Relaxed structures from a DFT study of Mg on C's site next to S on C's site in C (Fd-3m)

They can include metastable forms and reference structures, such as a clean host or a free molecule. Learned potentials proposed many of the starting structures, and made any amorphous part.

A periodic cell (C254MgS, charge +2, net moment 2 μB), relaxed in r2SCAN:
256
Lattice="-7.1201 7.1201 7.1201 7.1201 -7.1201 7.1201 7.1201 7.1201 -7.1201" pbc="T T T"
C 6.191 8.004 -4.411
C 7.785 6.109 -4.328
C 5.318 5.33 -3.55
C 8.829 5.298 -3.518
C 7.056 7.099 -3.511
C 5.317 8.904 -3.543
C 9.785 2.667 -2.667
C 4.438 4.447 -2.666
C 4.435 8.006 -2.659
C 7.993 4.416 -2.635
C 6.184 6.229 -2.626
C 7.12 1.777 -1.778
C 10.678 1.779 -1.78
C 8.893 3.544 -1.763
C 5.338 3.56 -1.78
C 3.553 5.345 -1.778
C 7.104 5.335 -1.761
C 5.314 7.117 -1.755
C 3.553 8.893 -1.781
C 9.788 0.891 -0.889
C 4.454 2.674 -0.894
C 8.009 2.661 -0.881
C 6.224 4.448 -0.88
C 9.785 4.448 -0.887
C 2.669 4.463 -0.894
C 4.436 6.233 -0.876
C 8.002 6.228 -0.88
C 2.665 8.007 -0.888
C 6.224 8.007 -0.882
C 4.453 9.776 -0.896
C 2.678 11.521 -0.938
C 1.849 1.877 -0.096
C 1.776 12.414 -0.052
C 7.124 0.002 -0.002
C 10.675 0 0.001
C 5.345 1.784 -0.004
C 8.898 1.777 0.004
C 12.455 1.777 0.004
C 0.001 3.57 0
C 3.575 3.585 -0.006
C 7.12 3.559 0.003
C 10.678 3.56 0.001
C 1.779 5.347 0
C 5.338 5.347 0.005
C 8.898 5.339 0.003
C 0.003 7.12 0.005
C 3.552 7.12 0.007
C 7.117 7.121 0.005
C 1.777 8.894 -0.001
C 5.341 8.895 0.002
C 3.565 10.655 -0.015
C 9.786 -0.888 0.893
C 4.462 0.892 0.888
C 8.011 0.889 0.891
C 11.562 0.889 0.892
C 2.696 2.717 0.886
C 6.235 2.674 0.892
C 9.788 2.669 0.89
C 0.888 4.462 0.89
C 4.458 4.466 0.893
C 8.01 4.45 0.891
C -0.891 6.232 0.89
C 2.666 6.235 0.894
C 6.23 6.233 0.893
C 0.89 8.008 0.893
C 4.448 8.009 0.892
C 2.669 9.779 0.886
C 0.878 11.555 0.893
S 0.984 0.83 0.951
C 7.122 -1.78 1.779
C 10.672 -1.782 1.782
C 5.354 0.007 1.774
C 8.898 0.001 1.78
C 12.442 -0.003 1.784
C 3.596 1.836 1.781
C 7.124 1.782 1.779
C 10.675 1.78 1.78
C 1.78 3.582 1.783
C 5.36 3.583 1.779
C 8.9 3.56 1.778
C -0.002 5.346 1.781
C 3.561 5.349 1.782
C 7.124 5.345 1.779
C 1.779 7.121 1.782
C 5.339 7.122 1.781
C -0.003 8.895 1.78
C 3.558 8.897 1.78
C 1.771 10.666 1.774
C -0.064 12.412 1.801
C -0.068 1.848 1.869
Mg 2.281 -0.431 2.212
C 9.784 -2.67 2.669
C 4.477 -0.879 2.659
C 8.01 -0.888 2.668
C 11.557 -0.896 2.676
C 6.239 0.896 2.672
C 9.786 0.887 2.668
C 0.89 2.711 2.704
C 4.494 2.72 2.681
C 8.012 2.669 2.667
C 11.561 2.671 2.671
C 9.789 4.449 2.665
C -0.892 4.459 2.671
C 2.674 4.465 2.676
C 6.241 4.462 2.67
C 0.891 6.234 2.669
C 4.45 6.235 2.671
C -0.89 8.008 2.667
C 2.668 8.01 2.671
C 0.882 9.781 2.673
C 4.45 9.786 2.668
C -0.937 11.527 2.671
C 2.653 11.547 2.661
C 2.868 1.179 2.878
C 7.12 -3.558 3.558
C 5.341 -1.78 3.561
C 8.897 -1.775 3.556
C 7.122 0.001 3.56
C 10.672 -0.001 3.562
C 3.611 0.054 3.621
C 1.776 1.833 3.606
C 5.362 1.796 3.568
C 8.898 1.774 3.554
C -0.006 3.582 3.579
C 3.568 3.585 3.572
C 7.125 3.561 3.554
C 10.676 3.557 3.554
C -1.779 5.343 3.554
C 1.78 5.349 3.563
C 5.341 5.346 3.558
C 8.9 5.337 3.552
C 0.004 7.121 3.555
C 3.558 7.122 3.56
C 7.118 7.12 3.555
C -1.782 8.895 3.554
C 1.778 8.898 3.561
C 5.338 8.899 3.559
C -0.016 10.662 3.565
C 3.557 10.678 3.56
C 4.443 -2.666 4.447
C 8.008 -2.659 4.44
C 9.784 -0.889 4.45
C 8.01 0.889 4.45
C 9.788 2.657 4.439
C -2.665 4.443 4.437
C 8.012 4.44 4.436
C -0.879 6.231 4.439
C 6.228 6.23 4.442
C -2.662 8.008 4.435
C 4.445 8.011 4.447
C 2.653 -0.881 4.474
C 6.232 -0.886 4.452
C 0.878 0.887 4.465
C 4.493 0.915 4.497
C -0.894 2.671 4.457
C 2.678 2.718 4.499
C 6.241 2.677 4.455
C 0.892 4.465 4.46
C 4.455 4.464 4.457
C 2.669 6.235 4.452
C 0.89 8.009 4.45
C -0.896 9.781 4.453
C 5.337 -3.559 5.339
C 8.901 -3.538 5.319
C 3.557 -1.779 5.342
C 7.12 -1.777 5.339
C 8.897 0 5.34
C -0.006 1.782 5.349
C 7.123 1.778 5.343
C 8.897 3.536 5.318
C -1.78 3.558 5.339
C 5.34 3.561 5.343
C -3.552 5.329 5.316
C 0.005 5.346 5.34
C 3.556 5.347 5.344
C 7.114 5.322 5.318
C -1.76 7.121 5.317
C 1.78 7.123 5.341
C 5.328 7.116 5.33
C -3.545 8.906 5.315
C 1.771 0.006 5.354
C 5.357 0.002 5.36
C 3.565 1.796 5.366
C 1.777 3.583 5.364
C 4.447 -4.449 6.229
C 8.011 -4.415 6.195
C 6.226 -2.666 6.228
C 4.45 -0.887 6.234
C 8.008 -0.887 6.23
C 2.669 0.895 6.241
C 6.238 0.891 6.241
C 0.889 2.673 6.238
C 4.453 2.677 6.245
C 8.01 2.663 6.228
C -0.879 4.446 6.224
C 6.226 4.444 6.229
C 2.668 4.462 6.244
C -2.626 6.22 6.181
C 0.892 6.234 6.232
C 4.441 6.23 6.23
C 8.01 6.197 6.189
C -4.424 8.015 6.184
C -0.885 8.009 6.227
C 6.213 8.008 6.213
C 5.338 -1.779 7.121
C 3.558 0 7.124
C 1.777 1.781 7.126
C 5.341 1.778 7.126
C 0.003 3.558 7.122
C 3.553 3.561 7.128
C 7.115 3.551 7.119
C -1.758 5.333 7.105
C 1.778 5.346 7.126
C 5.317 5.324 7.117
C 7.052 7.031 7.052
C -3.524 7.119 7.065
C -4.252 6.023 7.722
C 6.213 -4.433 8.013
C 4.445 -2.666 8.009
C 2.668 -0.891 8.011
C 0.89 0.888 8.012
C 4.448 0.888 8.012
C -0.882 2.66 8.009
C 2.665 2.669 8.014
C 6.224 2.663 8.014
C -2.627 4.404 7.985
C 4.435 4.44 8.015
C 0.89 4.451 8.011
C -0.881 6.229 8.004
C 6.191 6.192 8.017
C -3.509 5.28 8.847
C 5.328 -3.549 8.904
C 3.558 -1.779 8.898
C 1.779 -0.001 8.899
C 5.339 -0.001 8.899
C 0.003 1.776 8.9
C 3.552 1.774 8.9
C -1.763 3.541 8.898
C 5.314 3.536 8.904
C 1.777 3.56 8.901
C 0.891 -0.889 9.786
C 4.45 -0.89 9.785
C -0.891 0.89 9.788
C 2.666 0.887 9.786
C 0.888 2.67 9.788
C 4.436 2.657 9.788
C -0.888 4.448 9.787
C 3.561 -0.001 10.672
C 1.779 1.781 10.674
C 3.553 3.559 10.676
C 2.674 -0.895 11.555
C 0.888 0.891 11.559
C -0.894 2.672 11.566
C 2.669 2.675 11.558
C 1.78 -0.002 12.439
C 0.001 1.781 12.451

A periodic cell (C254MgS, charge +1, net moment 1 μB), relaxed in r2SCAN:
256
Lattice="-7.1201 7.1201 7.1201 7.1201 -7.1201 7.1201 7.1201 7.1201 -7.1201" pbc="T T T"
C 7.117 5.342 -5.337
C 5.34 7.121 -5.339
C 4.452 6.23 -4.451
C 6.227 4.45 -4.449
C 7.11 3.56 -3.553
C 5.339 5.339 -3.562
C 3.564 7.122 -3.562
C 2.673 2.67 -2.67
C 6.224 2.668 -2.667
C 4.449 4.442 -2.677
C 7.988 4.453 -2.651
C 2.676 6.229 -2.676
C 6.226 6.231 -2.671
C 4.451 8.008 -2.675
C 9.737 2.683 -2.595
C 3.559 1.779 -1.78
C 7.111 1.781 -1.774
C 1.787 3.561 -1.779
C 5.336 3.555 -1.781
C 3.562 5.325 -1.794
C 7.108 5.342 -1.774
C 5.338 7.115 -1.787
C 3.559 8.893 -1.788
C 10.64 1.78 -1.737
C 8.852 3.561 -1.728
C 2.668 0.891 -0.891
C 6.227 0.893 -0.89
C 9.772 0.886 -0.866
C 0.894 2.674 -0.885
C 4.447 2.667 -0.89
C 7.983 2.672 -0.862
C 2.671 4.443 -0.893
C 6.222 4.443 -0.888
C 4.447 6.202 -0.916
C 2.666 7.992 -0.91
C 3.562 0.002 -0.001
C 7.125 0.01 -0.001
C 10.678 -0.001 0.009
C 1.78 1.779 0.002
C 5.337 1.78 0.002
C 8.888 1.783 0.017
C -0.001 3.561 0.009
C 3.558 3.554 -0.001
C 7.104 3.557 0.015
C 1.774 5.327 -0.004
C 5.336 5.324 -0.011
C 3.558 7.069 -0.047
C 1.746 8.874 -0.033
C 4.436 7.936 0.839
C 2.62 9.717 0.842
C 2.671 -0.889 0.893
C 6.247 -0.869 0.887
C 9.796 -0.887 0.893
C 13.348 -0.889 0.889
C 0.888 0.891 0.889
C 4.449 0.892 0.891
C 8.01 0.897 0.898
C 11.569 0.891 0.894
C -0.892 2.67 0.894
C 2.669 2.667 0.89
C 6.222 2.67 0.898
C 9.786 2.672 0.899
C 0.886 4.443 0.893
C 4.447 4.441 0.888
C 8.006 4.448 0.898
C -0.898 6.229 0.898
C 2.658 6.205 0.88
C 6.233 6.206 0.873
C 0.868 7.992 0.887
C 0.888 11.568 0.893
C 5.339 7.077 1.741
C 3.438 8.63 1.659
C 3.573 -1.755 1.795
C 10.685 -1.779 1.78
C 7.17 -1.733 1.78
C 1.777 0.002 1.783
C 5.345 0.009 1.78
C 8.914 0.015 1.783
C -0.002 1.779 1.781
C 3.558 1.779 1.78
C 7.117 1.783 1.785
C 10.681 1.784 1.785
C -1.785 3.558 1.785
C 1.778 3.554 1.78
C 5.335 3.556 1.783
C 8.898 3.561 1.786
C -0.016 5.325 1.783
C 3.553 5.326 1.775
C 7.119 5.332 1.78
C -1.784 7.122 1.785
C 1.732 7.069 1.78
C -0.01 8.893 1.78
C -1.781 10.68 1.78
C 1.754 10.666 1.795
Mg 3.934 10.304 2.156
C 9.798 -2.668 2.669
C 2.62 -2.621 2.743
C 6.303 -2.618 2.657
C 0.874 -0.875 2.675
C 4.459 -0.877 2.68
C 8.037 -0.864 2.668
C -0.894 0.893 2.67
C 2.669 0.892 2.671
C 6.231 0.895 2.673
C 9.797 0.897 2.671
C -2.672 2.671 2.672
C 0.889 2.667 2.669
C 4.448 2.669 2.67
C 8.009 2.671 2.673
C -0.898 4.442 2.671
C 2.666 4.441 2.668
C 6.228 4.446 2.671
C -2.673 6.23 2.673
C 0.863 6.202 2.668
C 4.445 6.212 2.667
C 2.617 7.936 2.657
C -0.896 8.008 2.673
C -2.67 9.791 2.67
C 0.876 9.78 2.68
S 5.184 9.055 3.406
C 7.161 -3.521 3.56
C 5.344 -1.77 3.566
C 8.915 -1.769 3.557
C 1.746 -1.747 3.586
C -0.009 0.007 3.561
C 3.559 0.009 3.567
C 7.124 0.008 3.56
C -1.782 1.781 3.559
C 1.78 1.78 3.559
C 5.338 1.782 3.56
C 8.9 1.782 3.56
C -3.562 3.56 3.561
C -0.003 3.555 3.558
C 3.561 3.556 3.557
C 7.118 3.559 3.561
C -1.783 5.339 3.56
C 1.768 5.324 3.557
C 5.337 5.333 3.558
C -3.561 7.121 3.561
C -0.009 7.115 3.56
C 3.52 7.077 3.561
C -1.783 8.901 3.56
C 1.768 8.895 3.566
C -3.557 10.678 3.557
C 3.438 -3.439 3.83
C 0.888 0.893 4.449
C 8.008 0.892 4.447
C -0.889 2.668 4.446
C 2.677 2.67 4.443
C 6.226 2.67 4.448
C 9.789 2.67 4.449
C -2.671 4.45 4.449
C 0.89 4.443 4.444
C 4.449 4.446 4.45
C 8.008 4.451 4.45
C -0.893 6.231 4.447
C 6.222 6.232 4.444
C -2.671 8.013 4.448
C 6.278 -4.361 4.5
C 8.033 -2.653 4.455
C 4.435 -2.618 4.525
C 2.666 -0.869 4.469
C 6.233 -0.883 4.454
C 4.451 0.895 4.453
C 2.651 6.206 4.455
C 0.882 8.006 4.454
C 4.36 7.96 4.5
C 7.123 -5.332 5.345
C 7.123 -1.773 5.344
C 1.777 0.01 5.347
C 5.338 0.008 5.346
C 8.897 -0.006 5.33
C 0.004 1.781 5.333
C 3.564 1.783 5.339
C 7.112 1.78 5.333
C -1.775 3.56 5.332
C 1.793 3.557 5.326
C 5.34 3.559 5.34
C 8.897 3.557 5.338
C -3.558 5.342 5.338
C 0.005 5.342 5.33
C 3.558 5.332 5.341
C 7.118 5.342 5.34
C -1.781 7.127 5.333
C 1.772 7.116 5.344
C 5.331 7.115 5.345
C 5.339 -3.521 5.383
C 3.558 -1.733 5.392
C 6.222 -6.223 6.228
C 4.445 -4.446 6.249
C 0.888 -0.889 6.232
C 8.008 -0.891 6.23
C -0.887 0.886 6.223
C 2.676 0.897 6.232
C 6.226 0.892 6.23
C -2.662 2.66 6.218
C 0.917 2.672 6.204
C 4.452 2.671 6.23
C 7.994 2.665 6.216
C -4.449 4.448 6.23
C 2.676 4.448 6.227
C -0.873 4.453 6.21
C 6.228 4.451 6.229
C -2.666 6.245 6.216
C 0.89 6.231 6.23
C 4.445 6.225 6.236
C 2.658 -2.659 6.256
C 6.233 -2.653 6.254
C 4.447 -0.864 6.259
C 7.118 -7.119 7.119
C 5.337 -5.338 7.127
C 3.553 -3.554 7.135
C 1.774 -1.775 7.134
C 5.336 -1.769 7.137
C 0.003 -0.004 7.114
C 3.562 0.015 7.135
C 7.108 -0.006 7.119
C -1.776 1.775 7.11
C 1.795 1.783 7.109
C 5.339 1.782 7.122
C -3.547 3.546 7.096
C 0.05 3.561 7.073
C 3.565 3.561 7.119
C 7.117 3.557 7.119
C -5.337 5.335 7.125
C 1.792 5.345 7.116
C 5.34 5.339 7.122
C -1.756 5.373 7.087
C 4.447 -2.668 8.019
C 2.671 -0.887 8.018
C 0.913 0.886 7.993
C 4.449 0.897 8.018
C -0.817 2.683 7.959
C 2.678 2.672 8.008
C 6.227 2.67 8.011
C -2.598 4.499 7.962
C 0.914 4.461 8
C 4.452 4.45 8.01
C -1.511 3.681 8.78
C 3.558 -1.779 8.906
C 1.787 -0.001 8.9
C 0.041 1.78 8.861
C 3.563 1.784 8.903
C 1.793 3.566 8.895
C -0.842 0.84 9.701
C 2.669 -2.67 9.793
C 0.894 -0.895 9.786
C 2.673 0.891 9.791
C 0.907 2.674 9.787
C 1.78 -1.781 10.681
C 0.004 -0.005 10.673
C 1.786 1.782 10.679
C 2.668 -0.889 11.57
C 0.886 0.897 11.564
C 1.777 0.001 12.46
C 0.888 -0.89 13.35

A periodic cell (C254MgS), relaxed in r2SCAN:
256
Lattice="-7.1201 7.1201 7.1201 7.1201 -7.1201 7.1201 7.1201 7.1201 -7.1201" pbc="T T T"
C 6.231 6.226 -6.226
C 7.118 5.339 -5.339
C 6.229 4.449 -4.45
C 8.005 6.226 -4.452
C 6.223 7.997 -4.444
C 3.559 3.56 -3.561
C 7.119 3.561 -3.561
C 5.34 5.337 -3.561
C 8.891 5.34 -3.568
C 7.116 7.112 -3.558
C 5.328 8.877 -3.55
C 6.232 2.671 -2.668
C 9.794 2.68 -2.668
C 4.453 4.449 -2.674
C 8.006 4.45 -2.671
C 6.228 6.225 -2.669
C 4.444 7.998 -2.666
C 7.125 1.798 -1.762
C 10.68 1.781 -1.779
C 5.339 3.56 -1.781
C 8.897 3.564 -1.779
C 3.569 5.342 -1.791
C 7.117 5.337 -1.78
C 5.341 7.113 -1.776
C 3.557 8.898 -1.779
C 6.232 0.891 -0.888
C 9.794 0.891 -0.88
C 4.449 2.669 -0.891
C 8.007 2.679 -0.88
C 11.562 2.667 -0.893
C 6.229 4.449 -0.889
C 2.684 4.457 -0.905
C 9.781 4.451 -0.895
C 4.457 6.231 -0.891
C 8.006 6.225 -0.888
C 2.671 8.016 -0.893
C 6.232 7.995 -0.875
C 4.447 9.785 -0.88
C 2.659 11.571 -0.88
C 0.889 13.349 -0.889
C 1.843 5.416 -0.065
C 3.559 -0.001 0
C 7.119 -0.001 0.002
C 10.68 -0.007 0.007
C 1.775 1.776 0.003
C 5.339 1.779 0
C 8.897 1.781 0.004
C 12.442 1.758 -0.002
C 3.562 3.563 0.003
C 7.119 3.564 0.004
C 10.672 3.557 -0.002
C 5.342 5.339 0.001
C 8.894 5.338 -0.001
C 3.58 7.136 -0.002
C 7.118 7.112 0.008
C 1.781 8.907 -0.002
C 0 10.684 -0.001
C 1.774 12.459 0.004
C -0.001 14.236 0.001
C 6.229 -0.891 0.89
C 0.887 0.883 0.892
C 4.453 0.885 0.89
C 8.006 0.888 0.89
C 11.557 0.875 0.894
C 2.684 2.654 0.898
C 6.229 2.67 0.89
C 9.781 2.664 0.891
C 4.455 4.451 0.892
C 8.007 4.451 0.892
C 6.232 6.227 0.894
C 2.706 6.266 0.892
C 0.894 8.019 0.884
C 4.463 8.021 0.894
C 2.674 9.798 0.891
C 0.887 11.572 0.892
S 0.773 4.565 1.006
C 7.118 -1.78 1.779
C 1.778 -0.004 1.78
C 5.34 -0.002 1.777
C 8.891 -0.008 1.78
C 12.456 -0.008 1.782
C -0.005 1.764 1.784
C 3.569 1.769 1.782
C 7.117 1.78 1.778
C 10.651 1.752 1.783
C 5.342 3.56 1.78
C 8.894 3.558 1.779
C 3.574 5.343 1.784
C 7.12 5.34 1.781
C 5.346 7.122 1.782
C 1.844 7.17 1.8
C 0.007 8.91 1.772
C 3.586 8.927 1.783
C -1.781 10.681 1.78
C 1.78 10.684 1.779
C 1.843 3.495 1.857
Mg -0.469 5.807 2.248
C 6.231 -2.667 2.667
C 4.448 -0.89 2.665
C 8.005 -0.893 2.667
C 11.568 -0.895 2.67
C 2.67 0.881 2.671
C 6.228 0.891 2.665
C 9.773 0.875 2.667
C 0.887 2.632 2.706
C 11.522 2.621 2.667
C 4.457 2.669 2.671
C 8.006 2.671 2.666
C 9.781 4.444 2.67
C 2.706 4.451 2.706
C 6.232 4.454 2.668
C 4.461 6.235 2.676
C 8.009 6.229 2.67
C -0.878 8.029 2.656
C 2.717 8.057 2.667
C 0.894 9.798 2.67
C -1.035 4.197 2.813
C 1.141 6.373 2.813
C 3.56 -3.554 3.554
C 5.336 -1.778 3.553
C 8.898 -1.781 3.556
C 3.555 -0.003 3.554
C 7.116 0.002 3.553
C 10.675 -0.007 3.558
C 1.781 1.759 3.576
C 5.341 1.783 3.554
C 8.892 1.778 3.554
C -0.022 3.494 3.61
C 10.658 3.543 3.564
C 3.58 3.558 3.576
C 7.118 3.567 3.552
C -1.83 5.26 3.609
C 5.346 5.342 3.562
C 8.897 5.339 3.56
C 1.844 5.36 3.61
C 3.581 7.13 3.57
C 0.078 7.168 3.609
C -1.777 8.898 3.556
C 1.795 8.92 3.564
C 4.437 -2.667 4.435
C 8.007 -2.669 4.444
C 2.653 -0.893 4.436
C 6.223 -0.885 4.438
C 9.79 -0.889 4.442
C 4.444 0.894 4.439
C 8.005 0.901 4.435
C 6.232 2.685 4.436
C 8.008 4.452 4.449
C -2.666 8.004 4.444
C 0.885 0.875 4.462
C -0.888 2.621 4.497
C 2.671 2.667 4.457
C 9.778 2.665 4.452
C -2.709 4.432 4.488
C 0.894 4.444 4.459
C 4.463 4.453 4.462
C -0.878 6.216 4.469
C 2.717 6.226 4.497
C 6.233 6.23 4.451
C 0.906 8.047 4.488
C 4.46 8.014 4.454
C 5.322 -3.563 5.319
C 8.895 -3.557 5.337
C 3.531 -1.777 5.312
C 7.115 -1.777 5.324
C 1.772 -0.007 5.339
C 5.328 0.01 5.318
C 8.901 0.016 5.319
C 3.557 1.781 5.339
C 7.115 1.807 5.312
C 1.781 3.557 5.347
C 5.345 3.566 5.339
C 8.895 3.562 5.342
C 7.121 5.341 5.34
C -1.777 7.116 5.338
C 5.345 7.117 5.344
C -3.56 8.898 5.338
C -0.005 1.752 5.368
C -1.786 3.543 5.361
C -3.58 5.334 5.358
C 0.007 5.331 5.35
C 3.586 5.343 5.368
C 1.795 7.124 5.361
C 8.001 -4.466 6.215
C 6.192 -2.669 6.193
C 4.402 -0.894 6.181
C 8.007 -0.854 6.193
C 2.658 0.891 6.225
C 6.232 0.937 6.181
C 0.888 2.664 6.238
C 4.447 2.68 6.225
C 8.008 2.677 6.225
C -0.892 4.444 6.238
C 2.674 4.451 6.238
C 6.233 4.452 6.232
C -2.673 6.227 6.232
C 0.894 6.23 6.238
C 4.463 6.227 6.245
C -4.451 8.009 6.229
C 6.227 8.001 6.229
C 7.042 -3.625 7.055
C 5.288 -1.76 7.055
C 3.538 0.004 7.104
C 7.098 0.05 7.055
C -1.775 1.778 7.127
C 1.775 1.781 7.122
C 5.334 1.8 7.104
C -3.563 3.562 7.124
C 0 3.558 7.125
C 3.557 3.564 7.122
C -1.781 5.339 7.122
C 1.78 5.338 7.125
C 5.347 5.34 7.128
C 6.086 -0.747 7.758
C 6.192 -4.488 8.012
C 4.439 -2.676 8.005
C 2.661 -0.89 8.004
C 0.888 0.888 8.012
C 4.411 0.927 7.993
C -0.887 2.671 8.013
C 2.659 2.679 8.011
C 6.228 2.677 8.004
C 4.45 4.45 8.012
C -2.67 4.452 8.01
C 0.887 4.451 8.012
C -4.452 6.229 8.01
C 2.667 6.225 8.013
C 5.29 0.048 8.82
C 5.288 -3.626 8.92
C 3.548 -1.789 8.892
C 1.777 -0.001 8.9
C 0.001 1.78 8.901
C 3.541 1.798 8.894
C -1.774 3.567 8.9
C 1.774 3.564 8.9
C -3.562 5.341 8.898
C 3.558 5.337 8.901
C 4.43 -0.904 9.776
C -0.887 0.891 9.79
C 2.667 0.891 9.787
C -2.657 2.685 9.787
C 0.889 2.67 9.789
C 4.447 2.671 9.787
C 2.668 4.449 9.789
C -4.453 4.452 9.786
C 0.001 -0.002 10.679
C 3.561 -0.005 10.676
C -1.775 1.783 10.678
C 1.778 1.779 10.68
C -0.001 3.56 10.676
C 2.667 -0.894 11.572
C 0.889 0.885 11.566
C -0.893 2.669 11.562
C 2.669 2.669 11.569
C -0.003 1.769 12.449
C 1.778 -0.001 12.459
